1. orthorhombic Rb₂PdBr₃F (space group Amm2, no. 38): r2SCAN+rVV10 CBM effective mass 0.81 mₑ
2. monoclinic Rb₂HoBiSe₄ (space group P2/m, no. 10): r2SCAN+rVV10 CBM effective mass 0.37 mₑ
3. trigonal ZrSnCl₆ (space group P-31c, no. 163): r2SCAN+rVV10 CBM effective mass 15.00 mₑ
4. monoclinic SrHfGeO₅ (space group C2/c, no. 15): r²SCAN CBM effective mass 0.46 mₑ
5. trigonal NaBaScCl₆ (space group P-31c, no. 163): r2SCAN+rVV10 CBM effective mass 19.00 mₑ
6. rhombohedral ordered BaTe₀.₅Se₀.₅ (space group R3m, no. 160): r2SCAN+rVV10 CBM effective mass 0.52 mₑ
7. triclinic C₁₄H₁₅N₃O₃ (space group P-1, no. 2): r2SCAN+rVV10 CBM effective mass 2.00 mₑ
8. triclinic TaTe₂Br₆ (space group P-1, no. 2): r2SCAN+rVV10 CBM effective mass 3.20 mₑ